r2SCAN+rVV10 gives GaN(0001) with 75% of the surface Ga atoms terminated by NH$_2$ and 25% by NH$_3$, after adsorption of 1.9 HF/nm² (lateral cell area of 1.05 nm²) (remark: the polar slab has an unscreened field) a mean Bader charge before the modification (surface Ga bonded to 1 F of the added atoms) of 1.68 e, a mean Bader charge after the modification (surface Ga bonded to 1 F of the added atoms) of 1.76 e, a mean length of the intact back bonds to N before the modification (surface Ga bonded to 1 F of the added atoms) of 1.949 Å and a mean length of the intact back bonds to N after the modification (surface Ga bonded to 1 F of the added atoms) of 1.920 Å. r2SCAN+rVV10 predicts that initially pristine α-MoO$_3$(010) with HCl adsorbed at 5.4 nm⁻² (lateral cell area of 1.29 nm²) (remark: a rebuilt layer, which a real surface needn't reach; the slab may be too thin) has a mean Bader charge before the modification (surface Mo bonded to 1 Cl of the added atoms) of 2.80 e, a mean Bader charge after the modification (surface Mo bonded to 1 Cl of the added atoms) of 2.72 e, a mean length of the intact back bonds to O before the modification (surface Mo bonded to 1 Cl of the added atoms) of 1.953 Å and a mean length of the intact back bonds to O after the modification (surface Mo bonded to 1 Cl of the added atoms) of 1.922 Å. r2SCAN+rVV10 predicts that SnO$_2$(110) (rutile, initially clean) + 2.3 HF(ads) per nm² (lateral cell area of 1.29 nm²) (remark: sensitive to the slab's thickness) has a mean Bader charge before the modification (surface Sn bonded to 1 F of the added atoms) of 2.53 e, a mean Bader charge after the modification (surface Sn bonded to 1 F of the added atoms) of 2.63 e, a mean length of the intact back bonds to O before the modification (surface Sn bonded to 1 F of the added atoms) of 2.035 Å and a mean length of the intact back bonds to O after the modification (surface Sn bonded to 1 F of the added atoms) of 2.089 Å. r2SCAN+rVV10 gives Ru(0001)-(2×2)-O (0.25 ML, hcp sites) after adsorption of 15.9 F/nm² (lateral cell area of 1.01 nm²) (remark: a rebuilt layer, which a real surface needn't reach) a mean Bader charge before the modification (surface Ru bonded to 1 F of the added atoms) of 0.16 e. r2SCAN+rVV10 gives β-Si$_3$N$_4$(10$\bar{1}$0) terminated with 4.5 NH$_2$ and 4.5 NH per nm², at an adsorbed HCl coverage of 0.8 per nm² (lateral cell area of 1.32 nm²) a mean Bader charge before the modification (surface N bonded to 1 H of the added atoms) of -1.57 e and a mean Bader charge after the modification (surface N bonded to 1 H of the added atoms) of -1.50 e. r2SCAN+rVV10 gives initially bare TiN(100), after adsorbing 16.8 S per nm² (0.71 nm² cell) (remark: a rebuilt layer, which a real surface needn't reach; the slab may be too thin) a mean Bader charge before the modification (surface Ti bonded to 2 S of the added atoms) of 1.78 e, a mean Bader charge after the modification (surface Ti bonded to 2 S of the added atoms) of 1.94 e, a mean length of the intact back bonds to N before the modification (surface Ti bonded to 2 S of the added atoms) of 2.110 Å and a mean length of the intact back bonds to N after the modification (surface Ti bonded to 2 S of the added atoms) of 2.231 Å. r2SCAN+rVV10 gives Ir(111) precovered with 0.25 ML O at fcc hollow sites in a (2×2) arrangement, plus 11.8 adsorbed F per nm² (lateral cell area of 1.02 nm²) (remark: a rebuilt layer, which a real surface needn't reach; r2SCAN+rVV10's magnetism here may be an artefact) a mean Bader charge before the modification (surface Ir bonded to 1 F of the added atoms) of 0.17 e, a mean Bader charge after the modification (surface Ir bonded to 1 F of the added atoms) of 0.47 e, a mean length of the intact back bonds to Ir, O before the modification (surface Ir bonded to 1 F of the added atoms) of 2.709 Å and a mean length of the intact back bonds to Ir, O after the modification (surface Ir bonded to 1 F of the added atoms) of 2.692 Å. r2SCAN+rVV10 predicts that GaAs(110) slab, initially bare, with Br surface coverage of 17.7 atoms per square nanometre (lateral cell area of 1.35 nm²) (remark: a lower structure may exist; a rebuilt layer, which a real surface needn't reach) has a mean Bader charge before the modification (lifted surface As bonded to 1 Br of the added atoms) of -0.71 e, a mean Bader charge after the modification (lifted surface As bonded to 1 Br of the added atoms) of -0.05 e, a mean length of the intact back bonds to Ga before the modification (lifted surface As bonded to 1 Br of the added atoms) of 2.471 Å and a mean length of the intact back bonds to Ga after the modification (lifted surface As bonded to 1 Br of the added atoms) of 2.399 Å. r2SCAN+rVV10 gives fluorinated MgO(111), with 13.1 bridging F per nm², after adsorbing 4.4 HF per nm² (0.92 nm² cell) (remark: a rebuilt layer, which a real surface needn't reach) a mean Bader charge before the modification (lifted surface Mg bonded to 1 F of the added atoms) of 1.76 e, a mean Bader charge after the modification (lifted surface Mg bonded to 1 F of the added atoms) of 1.79 e, a mean length of the intact back bonds to F, O before the modification (lifted surface Mg bonded to 1 F of the added atoms) of 1.998 Å and a mean length of the intact back bonds to F, O after the modification (lifted surface Mg bonded to 1 F of the added atoms) of 1.998 Å. r2SCAN+rVV10 predicts that initially unmodified, bare monoclinic WO$_3$(001) in which 0.9 O per square nanometre have each given way to 2 Cl (lateral cell area of 1.08 nm²) has a mean Bader charge before the modification (surface W bonded to 1 Cl of the added atoms) of 3.12 e, a mean Bader charge after the modification (surface W bonded to 1 Cl of the added atoms) of 3.10 e, a mean length of the intact back bonds to O before the modification (surface W bonded to 1 Cl of the added atoms) of 1.929 Å and a mean length of the intact back bonds to O after the modification (surface W bonded to 1 Cl of the added atoms) of 1.907 Å.